Calculated properties

TiSi (space group Pnma), substitutional vanadium on the titanium site / optB86b-vdW on r²SCAN geometries (remark: not checked against measurements) / solution energy (against bulk V and bulk Ti): 0.86 eV
a-In-Zn-O (cation ratio In:Zn = 2:1), O atom (bonded to 1 In and 3 Zn at 1.96 to 2.12 Å) (the lower in coupling of 2 such), pristine, quenched model 7 / HSE06 on r²SCAN geometries (remark: such values missed their lab check; a learned potential made the glass) / quadrupole coupling C_Q of ¹⁷O: -3.25 MHz
diffusion of the pair of substitutional Al and a vacancy on Co sites along the Σ11 (113)[1-10] symmetric tilt grain boundary in fluorite CoSi2 / r2SCAN meta-GGA (remark: not checked against measurements; the defect's lowest form includes an antisite, and might come apart; a path might leave an antisite behind; may depend on the cell's width; a lower path may exist) / migration barrier (along [1-10]): 3.61 eV / migration barrier (along [33-2]): 3.61 eV / migration barrier in the easiest direction minus the bulk's: 0.92 eV / migration barrier in the easiest direction minus the bulk's, plus the segregation energy: -1.11 eV
SiH$_3$Cl adsorbate on the Si termination of Mo$_3$Si(110) with an existing N(CH$_3$)$_2$ adlayer (3.7 N(CH$_3$)$_2$ nm⁻²), slab cell with a surface area of 1.35 nm² / r²SCAN+rVV10//rev-vdW-DF2 (remark: the same calculation in rev-vdW-DF2 missed its lab check on clean surfaces; an adsorbed state may be short-lived; the search may have missed a lower arrangement of the layer) / adsorption energy (negative if bound): -1.44 eV / change in adsorption energy from the clean surface (positive if weaker): 0.25 eV
RuAl (space group Pm-3m), I trapped at a vacancy of Ru, I next to 7 Ru and 7 Al, one Al atom moved from its own site to a site of Ru, including the vacancy's formation, I taken from HI with release of H2, removed Ru referred to the pure element / RPBE on rescaled r²SCAN geometries (remark: not checked against measurements) / solution energy (without zero-point energy): 4.21 eV / solution energy (with zero-point energy from r2SCAN): 4.24 eV
cassiterite (SnO$_2$), substitutional cobalt on the tin site (Co$_\text{Sn}$), μ$_{tot}$(q = 0) = 1 μB, μ$_{tot}$(q = -1) = 2 μB, q = -1 in a metastable atomic configuration / DD-r²SCAN (remark: a lower electronic state was found; from an extrapolated curve; such barriers missed their lab check, and real ones can be far lower) / classical capture barrier from the configuration-coordinate curves (electron capture at charge 0): 0.31 eV
VN (space group P-6m2), rhodium diffusing by the vacancy mechanism, replacing vanadium, with a vanadium-site vacancy as its partner / r2SCAN meta-GGA (remark: not checked against measurements; activation energies built on it missed their lab check) / migration barrier (within the (001) plane): 2.81 eV / upper bound on the migration barrier (in all three dimensions): 2.83 eV / top of the highest hop in which the guest moves (above the lowest guest-vacancy pair): 2.81 eV
a-In-Ga-O (cation ratio In:Ga = 3:1), O atom (of those within 4 Å) whose 1s level changes most at an O vacancy (charge +2) / LAK on r²SCAN geometries (remark: such values missed their lab check; a learned potential made the glass; some sites aren't minima in HSE06; some sites include a lasting rearrangement of the glass) / size of the quadrupole coupling C_Q of ¹⁷O (mean over the 6 sites where it's bonded to 3 In): 4.51 MHz / size of the quadrupole coupling C_Q of ¹⁷O (mean over the 6 sites where it's bonded to 3 In and 1 Ga): 2.42 MHz / size of the quadrupole coupling C_Q of ¹⁷O (mean over the 8 sites where it's bonded to 4 In): 2.57 MHz
initially bare 4H-SiC(11-20) after adsorption of 7.5 S per nm², reaction 1/2 S2(g) → S(surface), 1.07 nm² slab cell / HSE06//r²SCAN+rVV10 (remark: r2SCAN+rVV10 missed its lab check on metals) / mean reaction energy (from zero up to this coverage): -2.04 eV / mean reaction energy (from 3.7 per nm² up to this coverage): -1.87 eV
a-In-Zn-O (cation ratio In:Zn = 1:3), O atom (bonded to 2 In and 2 Zn; 2.81 Å from the defect) at an O vacancy holding two H (charge 0; as two H on metals; the missing O was bonded to 3 In and 1 Zn; nearest metals In at 1.7 Å, Zn at 2.3 Å, In at 2.4 Å, In at 2.7 Å and In at 3.6 Å) / HSE06 on r²SCAN geometries (remark: such values missed their lab check; a learned potential made the glass) / quadrupole coupling C_Q of ¹⁷O: -2.40 MHz
Ru (space group P6$_3$/mmc), (0001) cleavage through a layer of substitutional Al on Ru sites, aluminum sheet concentration 15.79/nm², equivalent to 1 in each primitive planar cell, neutral supercell, split at an interlayer distance of 2.13 Å / r²SCAN+rVV10 on r²SCAN geometries (remark: not checked against measurements) / relaxed work of separation (both faces together): 5.68 J/m²
polar orthorhombic (Pca21) Hf0.5Zr0.5O2 with Sn on 6.25% of the cation sites, clamped to the polar phase's (001) plane at -2% biaxial strain, in its own lowest orientation, one quasi-random Hf15Zr15Sn2O64 cell / r²SCAN+rVV10 (remark: not checked against measurements) / shortest edge of the pseudocubic cell: 4.936 Å / middle edge of the pseudocubic cell: 5.150 Å / longest edge of the pseudocubic cell: 5.274 Å
a-SiO$_2$ on a-InGaZnO$_4$, Si atom (bonded to 5 O at 1.69 to 1.79 Å; bonded to the added O; 2.1 Å into the amorphous SiO2 from the interface) at interstitial O (charge -2; 1.6 Å into the amorphous SiO2 from the interface) in a stack / PBEsol ΔSCF on HSE06 geometries (remark: atoms' shifts narrowly missed their lab check; one small model of the interface; includes a wider rearrangement of the stack; atoms move off their sites; the frozen core made Si's shifts 12% too large in test molecules) / core-level Si 2p binding-energy shift (relative to the same atom without the defect): -1.33 eV / initial-state part of the Si 2p shift (relative to the same atom without the defect): -1.06 eV / final-state (screening) part of the Si 2p shift (relative to the same atom without the defect): -0.27 eV
SiO$_2$(101) (α-cristobalite, 4.9 Cl/nm²), etch step (*O)SiCl3 + Cl2(g) → *OCl + SiCl4(g) (Cl2 breaking the last Si-O back bond; once the site has reacted with 2 HCl), A$_{cell}$ = 1.63 nm² / HSE06-D3(BJ)//r²SCAN+rVV10 with a CCSD(T) cluster correction (remark: not checked against measurements) / adsorption energy before reaction (negative if bound): -0.27 eV / reaction energy (from the separated reactants to the separated products): 1.55 eV / reaction energy (from the separated reactants to the adsorbed products, before desorption): 1.21 eV / desorption energy of the gaseous product: 0.34 eV
NH$_3$-assisted hydrolysis of the Si–N bond in the silicon nitride cluster model Si(NH$_2$)(OH)$_2$-NH$_2$ in aqueous solution, with 3 extra explicit water molecules and 1 M etchant, via an associative route / PBE0-D3(BJ)/SMD//B3LYP-D4 (remark: this method missed its lab check; ωB97M-V's Si-N barriers are far below those from measured etch rates) / Gibbs energy barrier at 25 °C (largest rise from the reactants or any minimum reached first): 49.6 kJ/mol / log10 of the Eyring rate per bond in s⁻¹ (25 °C, 1 mol/L of etchant): 4.1
wurtzite ZnO with Sn on 2.08% of the cation sites and compensating vacancies on 2.08% of the cation sites, stress-free, one quasi-random Zn46SnO48 cell, uniform polarization reversal through the layered hexagonal structure / r²SCAN+rVV10 / mean travel of the anions relative to the cations: 1.187 Å / effective charge of an anion over its travel: -1.99 e
hydroxylated bixbyite-type Y$_2$O$_3$(111) (3.1 bridging OH nm⁻²), band of the antisymmetric Si-C stretch of CH3 bonded to Si (mixed with the rock of CH3 bonded to Si; 2 modes per cell) at the reacting site after the step O-H* + SiMe3(NMe2) → O-SiMe3* + HNMe2, 1.9 nm² per periodic cell / r²SCAN+rVV10 (remark: not checked against measurements; the product may have lower forms) / infrared intensity (per cell, field normal to the surface): 0.4 km/mol
In-Ga-Zn oxide (amorphous, 3:1:1 metal atomic ratio), O atom (bonded to 3 In and 1 Zn; 3.93 Å from the defect) at interstitial H (charge +1; as a hydroxyl; nearest metals In at 2.6 Å, Ga at 2.7 Å, In at 2.7 Å, In at 2.8 Å and In at 2.8 Å) / r2SCAN meta-GGA (remark: such values missed their lab check; a learned potential made the glass) / quadrupole coupling C_Q of ¹⁷O: -1.35 MHz / field-gradient asymmetry η: 0.28
sublimation 1/2 Al2(C11H23NO3)2(Me)2(s) → AlC12H26NO3(g) (C11H23NO3 has SMILES COCCN(CC(C)(C)[O-])CC(C)(C)[O-]), molecular solid, space group: P-1, formula units per primitive cell: 1 / rev-vdW-DF2 (remark: this method missed its lab check on differences between like compounds) / change in zero-point energy on sublimation: -7.8 kJ/mol
(001)-oriented monoclinic HfO$_2$ between (001)-oriented TaN electrodes, Hf atom (bonded to 4 O at 1.97 to 2.20 Å and 1 C at 2.19 Å; bonded to the added C; 2.9 Å into the monoclinic HfO2(001) from the electrode's outer plane) at C on O's site (2.2 Å into the monoclinic HfO2(001) from the electrode's outer plane) in a stack / r²SCAN ΔSCF (remark: atoms' shifts narrowly missed their lab check; one small model of the interface; the stack has a lower, rebuilt form; without the defect, a final state screened by an electron from the metal, up to 1 eV under the poorly screened one; a final state screened by an electron from the metal, up to 1 eV under the poorly screened one; the frozen core made Hf's shifts 21% too large in test molecules) / core-level Hf 4f binding-energy shift (relative to the same atom without the defect): -0.55 eV
amorphous In-Ga oxide (In:Ga = 1:1), In atom (bonded to 6 O; 3.22 Å from the defect) at interstitial H (charge +1; as a hydroxyl; nearest metals Ga at 2.4 Å, Ga at 2.5 Å, Ga at 2.5 Å, Ga at 2.6 Å and In at 3.2 Å) / HSE06 on r²SCAN geometries (remark: such values missed their lab check, which had only other elements; a learned potential made the glass) / quadrupole coupling C_Q of ¹¹⁵In: -54 MHz
bare (110) facet of In$_{0.5}$Ga$_{0.5}$As, etch step (*As)(*Cl)GaCl2 → the surface without it + GaCl3(g) (GaCl3 leaving; once the site has reacted with 3 Cl2), 1.46 nm² slab cell / rev-vdW-DF2//r²SCAN+rVV10 (remark: not checked against measurements; the alloy is an ordered stand-in) / reaction energy (to the separated products): 0.94 eV
an extra Ni atom in amorphous SiO2 of low density, charge 0, mean over cells' lowest sites / PBEsol on r²SCAN geometries (remark: not checked against measurements; the glass is a bond-switching model) / solution energy (against bulk Ni): 3.15 eV / solution energy (against a free Ni atom): -2.31 eV
θ-Al$_2$O$_3$ (space group C2/m), vacant oxygen site (Va$_\text{O}$), O sublattice position coordinated by 3 Al atoms, mean separation 1.83 Å, total spin magnetization 1 μB (charge state +1), 0 μB (charge state 0), metastable state of the 0 defect / DD-r²SCAN + one-dimensional multiphonon theory with HSE06 coupling (remark: one charge is never the lowest (negative U); other routes probably dominate; such values missed their lab check badly, and real capture can be far faster) / direct multiphonon capture cross-section at 300 K (electron capture at charge +1): 1.1e-20 cm²